low-density a-InGaZnO4 (ρ = 5.53 g/cm³), Zn atom (neighbours O at 1.90, 1.99, 2.02, 2.21 and 2.36 Å; nearest metal Ga at 2.78 Å), defect-free, quenched sample 5 | r2SCAN (remark: not checked against measurements; a learned potential made the glass) | ΔE_B(Zn 1s, initial state) with respect to the pristine-film Zn average 0.05 eV